Calculated properties

When an ordered monolayer of the phosphonic acid C2H7O3P (R-PO(OH)2 → RPO3H* + ½ H2, R = ethyl) on unmodified nickel (111) (4.81 molecules per nm², 1 per cell) is calculated with rev-vdW-DF2, the mean number of bonds to the surface is 2 per molecule and the mean bond length from the molecule's O to the surface's Ni is 1.97 Å. When bromine hopping between interstitial positions in RhAl [Pm-3m] is calculated with RPBE on rescaled r²SCAN geometries (remark: not checked against measurements; the small cell strains the interstitial, raising its energy; the small cell strains the saddle, raising its energy), the migration barrier for diffusion in three dimensions (without zero-point energy) is 0.63 eV and the migration barrier for diffusion in three dimensions (with zero-point energy from r2SCAN) is 0.62 eV. We ran hybrid DFT (HSE06) on Mn on In's site in zinc-blende InP [F-43m] (charge -1, spin 5/2, about Td symmetry, nucleus: P with 4 In at 2.55 to 2.57 Å, 6.43 Å from the atom with the most spin, mean of 12 alike) (remark: the isotropic part lacks core polarization) and found that its principal ³¹P hyperfine value (smallest in size) is 2.82 MHz, its principal ³¹P hyperfine value (middle in size) is 2.88 MHz and its principal ³¹P hyperfine value (largest in size) is 4.10 MHz. We ran optB88-vdW on rev-vdW-DF2 geometries on an ordered monolayer of the phosphonic acid C10H6F17O3P (R-PO(OH)2 → RPO3H* + ½ H2, R = 1H,1H,2H,2H-perfluorodecyl) on unmodified aluminum (111) (2.9 molecules per nm², 1 per cell) (remark: this kind of calculation missed its lab check; such changes were mostly too negative; noisy by about 0.05 eV; a thicker slab binds a little more weakly) and found that its change in work function on coating is -0.04 eV. When the F(O)-La(Zr) associate in zircon (ZrSiO4) (charge +1, spin 1/2, about C1 symmetry, nucleus: La with 7 O at 2.25 to 2.46 Å and 1 F at 2.41 Å, part of the defect, 4.87 Å from the atom with the most spin) is calculated with hybrid DFT (HSE06) (remark: the defect's images may have set the spin's place), the net spin on the atom (in its Voronoi cell) is 0.003 electrons and the net p spin on the atom (in its PAW sphere) is 0.003 electrons. When a near-interface Ge dangling bond with three Ge back-bonds at SiO2/Ge(001) (1.1 Å into the Ge from interface 2, total charge 0, reaction: Ge• + H2O → Ge-OH + H) is calculated with hybrid DFT (HSE06) (remark: one path at one site in one model; the released atom ends up bonded, not free; not checked against measurements), the reaction energy (final less initial state) is 1.20 eV. We ran ωB97M-V/C-PCM//B3LYP-D4 on the reaction of S(O)2(OH)(OOH) with Ge(OH)(GeH3)3 in water to give H2SO4 and Ge(OH)(GeH3)2(OGeH3) (undissociated molecules at 1 mol/L in pure water, no explicit solvent) (remark: checked against only a few measurements) and found that its Gibbs energy of reaction at 25 °C is -379.7 kJ/mol. We ran HISS on a Ga dangling bond (backed by three N) near the interface of Si3N4 on the polar faces of GaN (0.6 Å into the GaN from interface 1, the Ga face, (0001), of GaN against Si3N4, total charge 0, reaction: Ga• + HF → Ga-F + H) (remark: one path at one site in one model; the released atom ends up bonded, not free; an end point may not be fully relaxed; the start is hardly a minimum; the climb out of an intermediate well exceeds this barrier; more than one step, with one saddle converged; not checked against measurements) and found that its forward barrier is 0.04 eV. When an ordered monolayer of the phosphonic acid C8H19O3P (R-PO(OH)2 → RPO3H* + ½ H2, R = octyl) on unmodified ruthenium (10-10) is calculated with rev-vdW-DF2 (remark: not checked against measurements; a small difference, which magnifies errors), the reaction energy per added molecule (on going from 3.49 to 4.36 per nm², negative if favourable) is -3.3 eV. We ran HSE06 ΔSCF on r²SCAN+rVV10 geometries on a surface O atom (bonded to 2 Ti, and to Hf of the adsorbate; 1.4 Å below the adsorbate-free surface's top heavy atom) beside intact adsorbed Hf(OMe)4 on hydroxylated anatase TiO2(001) at a terminal OH coverage of 4.7 nm⁻² (coverage 0.78 per nm²) (remark: its lab check passed, but had no case like this; the real surface's full reconstruction is left out) and found that its core-level O 1s binding energy (from the vacuum level of the adsorbate-free surface, calibrated to one measured line) is 535.58 eV and its core-level O 1s binding-energy shift (relative to the substrate's own line) is -0.18 eV. We ran DFT-PBEsol on diffusion of the pair of substitutional S and a vacancy on Si sites along the (101) twin boundary in MnP-type NiSi (remark: not checked against measurements) and found that its segregation energy from the same defect in bulk NiSi (negative if bound) is -0.11 eV. We ran r²SCAN-D4/SMD//B3LYP-D4 on rupture of the Si–O linkage of Si(CH2CH2CF3)(CH3)2–OSiH3 by aqueous HF, as a cluster model of a silylated oxide or low-k film (3 further explicit waters, etchant at 1 mol/L, associative path) (remark: this method missed its lab check) and found that its Gibbs energy of the reactant complex relative to the separated reactants (25 °C) is 26.8 kJ/mol, its Gibbs energy of the intermediate relative to the separated reactants (adduct, 25 °C) is 102.3 kJ/mol and its Gibbs energy of the product complex relative to the separated reactants (25 °C) is 20.9 kJ/mol. When Pt(Al) in wurtzite AlN (net spin 1 μB at charge -2 and 0 μB at charge -3) is calculated with hybrid DFT (HSE06) (remark: such values missed their lab check), the relaxation energy (charge -2, from the geometry of charge -3) is 0.93 eV, the Huang Rhys factor (charge -2, from the geometry of charge -3) is 52, the effective phonon energy (charge -2, along the -2/-3 configuration coordinate) is 14 meV, the relaxation energy (charge -3, from the geometry of charge -2) is 0.94 eV, the Huang Rhys factor (charge -3, from the geometry of charge -2) is 44 and the effective phonon energy (charge -3, along the -2/-3 configuration coordinate) is 18 meV. We ran r²SCAN+rVV10 on the band of the bend of CH bonded to two C and Ru (mixed with the C-C stretch of CH bonded to two C and Ru; the highest in wavenumber of 7 such; 3 modes per cell) at the reacting site after the step RuCp2 → C10H9Ru* + H* (RuCp2 dissociates at a C-H bond of a ring) on Ir(111), with a quarter layer of O in fcc hollows (2×2) (1.0 nm² cell) (remark: not checked against measurements; the product may have lower forms) and found that its infrared intensity (per cell, field normal to the surface) is 2.5 km/mol. When an O atom (bonded to 2 Ga and 1 Zn; to 2 Ga without the defect; 3.92 Å from the defect) at an O vacancy (charge +2; the missing O was bonded to 2 In, 1 Ga and 1 Zn; nearest metals In at 2.0 Å, Zn at 2.0 Å, In at 2.4 Å, Ga at 2.6 Å and Ga at 3.6 Å) in amorphous oxide with a metal composition of In:Ga:Zn = 2:3:1 is calculated with LAK on r²SCAN geometries (remark: such values missed their lab check; a learned potential made the glass), the quadrupole coupling C_Q of ¹⁷O is -6.10 MHz. We ran LAK on r²SCAN geometries on a Zn atom (bonded to 5 O; 3.43 Å from the defect) at an O vacancy (charge +2; the missing O was bonded to 2 Ga and 1 Zn; nearest metals Ga at 1.9 Å, Zn at 2.6 Å, Ga at 2.6 Å, Ga at 3.3 Å and Zn at 3.4 Å) in amorphous In-Ga-Zn oxide (In:Ga:Zn = 1:3:2) (remark: such values missed their lab check; a learned potential made the glass) and found that its quadrupole coupling C_Q of ⁶⁷Zn is -33.8 MHz.